* Y4HfZrP6 (Cmmm): r2SCAN average distance between Hf and its 6 nearest neighbours 2.725 Å
* Y4HfZrN6 (C2/m): r2SCAN average distance between Hf and its 6 nearest neighbours 2.302 Å, average distance between Zr and its 6 nearest neighbours 2.339 Å
* NaHfZrN3 (C2/m): r2SCAN average distance between Hf and its 6 nearest neighbours 2.233 Å, average distance between Zr and its 6 nearest neighbours 2.246 Å
* Hf3S4Se2 (Cm): r²SCAN+D3(BJ) average distance between Hf and its 6 nearest neighbours 2.583 Å
* Hf2TiO6 (C2/m): r2SCAN average distance between Hf and its 6 nearest neighbours 2.088 Å, average distance between Ti and its 6 nearest neighbours 1.959 Å
* HfTiZr2S6Se2 (Cm): HSE06+D3 average distance between Hf and its 6 nearest neighbours 2.565 Å, average distance between Ti and its 6 nearest neighbours 2.485 Å
* HfZrPtSe3STe2 (Cm): r²SCAN+D3(BJ) average distance between Hf and its 6 nearest neighbours 2.759 Å, average distance between Zr and its 6 nearest neighbours 2.748 Å
* Y3Hf2ZrP6 (C2/m): r2SCAN average distance between Hf and its 6 nearest neighbours 2.651 Å, average distance between Zr and its 6 nearest neighbours 2.674 Å